DFT results

PBEsol run on Al2InP3 (P6_322, #182), -3.6% equibiaxial strain in (10-10), other strain components zero finished: density of electronic states g(E) within roughly 0.4 eV on either side of the Fermi level = 0.267 states/eV per atom, total energy per atom referenced to zero strain = 34.82 meV per atom, average in-plane normal stress (+ tensile, − compressive) = -9.786 GPa